Computed values

Task: estimate the DD-RSH-CAM with spin-orbit coupling result for Pb$_3$O$_4$ [P4$_2$/mbc, No. 135].
Answer: theoretical E$_g$ 2.68 eV
Experiment gives it a band gap of 2.1 eV (n-type).

Q: What does HSE06 give for CaYAlO$_4$ [R3m, No. 160]?
A: The theoretical E$_g$ is 5.14 eV.